r²SCAN+rVV10 predicts that Pb3Sb8S15 (C2/c) has an electron effective mass of 0.76 m_e.

r²SCAN+U predicts that monoclinic TlCr₂HfO₈ (P2/c, no. 13) has a states at the Fermi level per eV per atom of its element (Tl 6s) of 0.001, a states at the Fermi level per eV per atom of its element (Tl 6p) of 0.019, a states at the Fermi level per eV per atom of its element (Cr 3d) of 0.22, a states at the Fermi level per eV per atom of its element (Hf 5d) of 0.030 and a states at the Fermi level per eV per atom of its element (O 2p) of 0.047.

DFT (r2SCAN) gives orthorhombic NiRh₂ (Immm, no. 71) an electrons per atom (filled shells, Ni 3d) of 8.7, a band centre from the Fermi level (filled shells, Ni 3d) of -2.06 eV, an electrons per atom (filled shells, Rh 4d) of 8.2 and a band centre from the Fermi level (filled shells, Rh 4d) of -3.13 eV.

DFT (r2SCAN) predicts that tetragonal SrCo₂Ge₂ (I4/mmm, no. 139) has a nearest neighbours (Co–Ge) of 2.36 Å and a nearest neighbours (Sr–Ge) of 3.26 Å.

DFT (r2SCAN) predicts that hexagonal Ir₆In₅B₂ (P6̄2m, no. 189) has a shear modulus of 73.4 GPa, a Young's modulus of 193 GPa, a Poisson ratio of 0.32, a density of 13.5 g/cm³, a hydrostatic bulk modulus of 174 GPa and a universal anisotropy index of 0.20.

DFT (r2SCAN) gives hexagonal Mg₃(BO₃)(OH)₃ (P6₃/m, no. 176) a shear modulus of 66.2 GPa, a Young's modulus of 166 GPa, a Poisson ratio of 0.26, a density of 2.74 g/cm³, a hydrostatic bulk modulus of 113 GPa and a universal anisotropy index of 0.39.

DFT (r2SCAN) predicts that tetragonal LaYPd₅Ge₂ (P4/mmm, no. 123) has a mean Bader charge (La) of 1.49 e, a mean Bader charge (Y) of 1.83 e, a mean Bader charge (Pd) of -0.59 e and a mean Bader charge (Ge) of -0.18 e.

r²SCAN shifted to the HSE06 gap with spin–orbit coupling predicts that YbCN2 (Pnma) has a refractive index at 589 nm (along a) of 3.23, a refractive index at 589 nm (along b) of 2.98 and a refractive index at 589 nm (along c) of 3.50.

DFT (r2SCAN) gives cubic AuInGa (F4̄3m, no. 216) a states at the Fermi level per eV per atom of its element (Au 5d) of 0.075, a states at the Fermi level per eV per atom of its element (In 5s) of 0.093, a states at the Fermi level per eV per atom of its element (In 5p) of 0.26, a states at the Fermi level per eV per atom of its element (Ga 4s) of 0.082 and a states at the Fermi level per eV per atom of its element (Ga 4p) of 0.32.

r²SCAN+rVV10 predicts that monoclinic Ba₁₄Cu₂In₄N₇ (P2/m, no. 10) has a plasma frequency of 0.38 eV, a rms Fermi velocity of 1.03 ×10⁵ m/s, a resistivity times mean free path of 386 ×10⁻¹⁶ Ω m², a lowest plasma frequency of 0.21 eV, a highest plasma frequency of 0.54 eV and a resistivity times mean free path along best axis of 205 ×10⁻¹⁶ Ω m².

DFT (r2SCAN) gives orthorhombic NiSi₂ (Cmce, no. 64) an interband ε2 (3 eV) of 22 and an interband ε2 (5 eV) of 16.

r²SCAN+rVV10 gives monoclinic Cs₂PaCl₇ (C2/c, no. 15) a volume of 31.0 Å³/atom.